DFT-r2SCAN gives a Ga atom (bonded to 4 O; 3.63 Å from the defect) at an O vacancy holding two H (charge 0; as two H on metals; the missing O was bonded to 3 Zn; nearest metals Zn at 1.6 Å, Zn at 2.1 Å, Zn at 2.3 Å, Zn at 3.1 Å and In at 3.7 Å) in a-InGaZnO4 cooled at a rate of 270 × 10¹² K/s (remark: not checked against measurements; a learned potential made the glass; with the core hole its sign may differ) an initial-state Ga 1s core-level binding energy shift relative to the Ga average in the defect-free film of -0.09 eV and an initial-state contribution to the Ga 1s binding energy shift, referenced to the same atom with no defect present of -0.02 eV.
harmonic transition-state theory on RPBE//rev-vdW-DF2 gives the reaction Ru(CH2CHCH2)* → Ru* + CH2CHCH2* on Ru(0001) a 200 °C forward rate constant, log10(k/s⁻¹) of 1.8, a 300 °C forward rate constant, log10(k/s⁻¹) of 3.5, a 400 °C forward rate constant, log10(k/s⁻¹) of 4.7 and a log10 k_b (s⁻¹ per site, unit coverages) at 300 °C of 8.4.